[r2SCAN on r2SCAN+rVV10 geometries] substrate-free ZrO2 film 6 cation layers thick, cut parallel to the (101) plane of the tetragonal P42/nmc crystal, indexed on a 3.6 × 3.6 × 5.2 Å cell, bare, doped with 1 Ca for Zr and 1 O vacancy per 45 Å² cell, dopants in the outermost cation layer (remark: the same calculation in r2SCAN+rVV10 missed its lab check; the doped film is only metastable with the dopants in the middle; includes a rearrangement of a face with the dopants in the middle): Ca segregation energy relative to the film center, negative when favorable = -1.465 eV per Ca